DFT results

| formula | symmetry | case | functional | remark | result |
|---|---|---|---|---|---|
| Ba3WO6 | C2/m | Se substituting for O (3-fold site), 1 in 24 | r2SCAN | doubtful | substitution energy E_sub 2.55 eV |
| ScMn2Al5 | I4/mmm | - | PET-OMat-S (machine-learned potential) | - | min. optical phonon freq. at Γ (imag. as negative) 171.6 cm⁻¹ |
| tetragonal GaAlNP | P-4m2, tetragonal | nitrogen-site carbon, substituted fraction x = 1/8 | PBEsol | - | substitution energy E_sub 2.39 eV |
| monoclinic Tl2Se3 (0 1 0) | C2/c, monoclinic | 6.3-Å-thick slab | HSE06 | - | theoretical direct band gap 1.515 eV |
| hexagonal CaPd2Sn | P63/mmc, hexagonal | neutral calcium self-interstitial, supercell of 32 atoms | r2SCAN+rVV10 | - | density of states within about 0.4 eV of the Fermi energy 0.433 states/eV per atom |
| trigonal Hf2TaSe3Te3 | P3m1, trigonal | neutral hafnium vacancy (next to 6 Te), supercell of 36 atoms | r2SCAN+D3(BJ)-ATM | - | density of states within about 0.4 eV of the Fermi energy 0.431 states/eV per atom |
| rhombohedral Ga5Al3As8 | R3m, rhombohedral | aluminum-site lead (site 2 of 3), substituted fraction x = 1/9 | r2SCAN | doubtful | net magnetic moment of the simulation cell (spin only) 0.265 μ_B; largest single-site spin moment (m_max) 0.031 μ_B |
| BiTeSe4 | P-1 | - | LDA | without LO-TO splitting | highest-frequency Γ mode without LO–TO splitting 210 cm⁻¹ |